First-principles data

Compound, Case, Method, Remark, Result
α-quartz SiO2(10-10) with 7.6 vicinal silanols per nm², "reaction O-H* + Si2Cl6 → O-Si(SiCl3)Cl2* + HCl (first ligand exchange; SiCl3 = trichlorosilyl), 1.31 nm² cell", r²SCAN+rVV10, -, E_HOMO − E_vac of the slab before the reaction step -8.50 eV; slab ε_LUMO referenced to the vacuum level (before reaction) -2.06 eV; vacuum-referenced highest occupied level of the reacted slab once any volatile product has desorbed -7.93 eV; slab LUMO energy relative to vacuum after the reaction step (any gaseous product removed) -1.90 eV
"Si0.5Ge0.5(100), with OH on each dimer's Si and H on its Ge, on alternate sides of the row", "etch step (*Ge)(*GeH)(*Si)Si(OH) + HBr(g) → (*Ge)(*Si)SiBr(OH) + *GeH2 (HBr breaking the Si-Ge dimer bond), at the Si that starts bonded to O at 1.66, Si at 2.36, Ge at 2.40 and Ge at 2.46 Å, whose 2.46 Å bond breaks, 1.22 nm² cell", r²SCAN+rVV10, "its k-points omit Γ, so the gap may be too wide; one random arrangement of the alloy", "E_HOMO − E_vac of the slab before reaction -4.73 eV; position of the slab's lowest empty level prior to reaction, with the vacuum level set to zero -3.24 eV; E_HOMO of the reacted slab (E_vac = 0, any gas product removed) -4.84 eV; lowest unoccupied energy level of the slab relative to vacuum after the reaction step and removal of any gaseous product -3.28 eV"
β-Si3N4(0001) with a mixed termination of 6.0 NH2 nm⁻² and 6.0 NH nm⁻², "etch step (*N)2SiF2 + CHF3(g) → (*N)SiF3 + *N(CHF2) (CHF3 breaking the Si-N back bond; once the site has reacted with 1 HF; the site also has a dative bond to *NH2), simulation cell of 1.50 nm²", r²SCAN+rVV10, -, "E_HOMO − E_vac of the slab before reaction -4.59 eV; position of the slab's lowest empty level prior to reaction, with the vacuum level set to zero -0.72 eV; difference in outward supercell dipole between the transition state and the starting surface (TS minus surface) 0.00 e Å"
slab of Si(110) whose top-layer atoms are each capped with one F, "etch step (*Si)(*SiF)SiF2 + HCl(g) → (*Si)SiClF2 + *SiHF (HCl breaking the Si-Si chain bond; once the site has reacted with 1 F2), simulation cell of 1.25 nm²", r²SCAN+rVV10, "its k-points omit Γ, so the gap may be too wide", "E_HOMO − E_vac of the slab before reaction -7.08 eV; position of the slab's lowest empty level prior to reaction, with the vacuum level set to zero -5.07 eV"
"Ge(111), with one H on each top Ge atom", "etch step (*Ge)Si(OH)3 + HF(g) → *GeH + SiF(OH)3(g) (HF breaking the last Si-Ge back bond), 1.25 nm² cell", r²SCAN+rVV10, "its k-points omit Γ, so the gap may be too wide", "E_HOMO − E_vac of the slab before reaction -4.57 eV; position of the slab's lowest empty level prior to reaction, with the vacuum level set to zero -3.09 eV; E_HOMO of the reacted slab (E_vac = 0, any gas product removed) -4.69 eV"
"hydroxylated monoclinic HfO2(001), with 7.6 bridging OH per nm²", "reaction O-H* + O-Zr(NMe2)3* → (O)2Zr(NMe2)2* + HNMe2 (later ligand exchange; following O-H* + Zr(NMe2)4 → O-Zr(NMe2)3* + HNMe2; the grafted Zr is bonded to two O and one OH of the surface), 1.06 nm² cell", r²SCAN+rVV10, -, E_HOMO − E_vac of the slab before the reaction step -4.88 eV; slab ε_LUMO referenced to the vacuum level (before reaction) -1.81 eV; transition-state shift in the cell's outward dipole with respect to the surface before the reaction step 0.10 e Å
GaN(10-10) surface with one terminal Ga-F bond per top-layer Ga and one terminal N-H bond per top-layer N, "etch step *NH + HI(g) → I (on 1 Ga) + *NH-H (HI splitting its H-I bond), simulation cell of 0.99 nm²", r²SCAN+rVV10, -, "E_HOMO − E_vac of the slab before reaction -8.09 eV; position of the slab's lowest empty level prior to reaction, with the vacuum level set to zero -5.20 eV; difference in outward supercell dipole between the transition state and the starting surface (TS minus surface) -0.07 e Å"
otherwise H-terminated C(111) diamond surface, "reaction Br* + H* → HBr(g) (recombinative desorption) at two neighbouring top atoms (C-Br and C-H), in-plane supercell area of 0.88 nm²", r²SCAN+rVV10, "its k-points omit Γ, so the gap may be too wide", E_HOMO − E_vac of the slab before the reaction step -4.54 eV; slab ε_LUMO referenced to the vacuum level (before reaction) -1.51 eV